First-principles data

With r2SCAN, we obtain for BaSrCu2Si2 (space group P-3m1) a lattice constant a of 4.133 Å, a lattice constant c of 9.684 Å, a density of 4.731 g/cm³, a mean distance to the nearest neighbour of 2.722 Å and a shortest distance between two atoms of 2.386 Å.
With r2SCAN, we obtain for a Cd dopant on a Zn site in ZnTe (space group P6_422, #181) (1 in 12) a lattice constant a of 4.315 Å, a lattice constant c of 9.779 Å, a mean distance from the doped site to its 4 nearest neighbours of 2.832 Å and a change in volume per atom of 1.724 %.
Calculations on Zn substituting for Si in CaLa2Si2 (space group P4/mbm) (1 in 12) with r2SCAN yield a lattice constant a of 7.852 Å, a lattice constant c of 4.516 Å, a mean distance from the doped site to its nearest neighbour of 2.490 Å and a change in volume per atom of 0.492 %.
With PBEsol, we obtain for Cu4As (space group I4/m, #87) a lattice constant a of 5.797 Å, a lattice constant c of 3.661 Å, a density of 8.882 g/cm³, a mean distance to the nearest neighbour of 2.540 Å and a shortest distance between two atoms of 2.536 Å.
With HSE06, we obtain for a Se dopant on a S site (3-fold site) in K2SrZn2S4 (space group C2/m, #12) (1 in 24) a lattice constant a of 15.86 Å, a lattice constant b of 4.049 Å, a lattice constant c of 8.001 Å, a mean distance from the doped site to its 3 nearest neighbours of 2.561 Å and a change in volume per atom of 0.300 %.
Calculations on Ag2ZnSiO4 (space group I-4, #82) with r2SCAN yield a lattice constant a of 4.999 Å, a lattice constant c of 8.286 Å, a density of 5.985 g/cm³, a mean distance to the nearest neighbour of 1.864 Å and a shortest distance between two atoms of 1.638 Å.
Calculations on a Re dopant on a Ni site in L12 Ni3Al (1 in 24) with r2SCAN yield a lattice constant a of 3.547 Å, a mean distance from the doped site to its 12 nearest neighbours of 2.548 Å and a change in volume per atom of 1.797 %.
Calculations on Ti2VC2 (space group C2/m, #12) with r2SCAN yield a lattice constant a of 9.588 Å, a lattice constant b of 4.345 Å and a lattice constant c of 5.954 Å.
With PBEsol, we obtain for NiCu (space group Pnma, #62) a lattice constant a of 7.022 Å, a lattice constant b of 3.513 Å, a lattice constant c of 6.990 Å, a density of 9.418 g/cm³, a mean distance to the nearest neighbour of 2.454 Å and a shortest distance between two atoms of 2.447 Å.
Calculations on CuF3 (space group C2/m, #12) with HSE06+D3 yield a lattice constant a of 5.023 Å, a lattice constant b of 8.690 Å, a lattice constant c of 4.858 Å, a density of 4.014 g/cm³, a mean distance to the nearest neighbour of 1.895 Å and a β of the conventional cell of 109.9 °.
With r2SCAN, we obtain for Mo9NiSi6 (space group C2, #5) a lattice constant a of 10.72 Å, a lattice constant b of 9.540 Å and a lattice constant c of 4.898 Å.
Calculations on V5WRu4 (space group P4/mmm, #123) with r2SCAN yield a lattice constant a of 3.007 Å, a lattice constant c of 14.99 Å, a density of 10.32 g/cm³, a mean distance to the nearest neighbour of 2.590 Å and a shortest distance between two atoms of 2.580 Å.